Compound & Symmetry & System & Theory & Bulk modulus [GPa] \\
\hline
CdLa2MnO6 & R-3 & - & MACE-MPA-0+D3(BJ) (machine-learned potential) & 141 \\
Hf4 Mn1 Pd3 & P4/mmm & using the Ti4MnPd3 cell parameters & PET-OMat-S (machine-learned potential) & 271 \\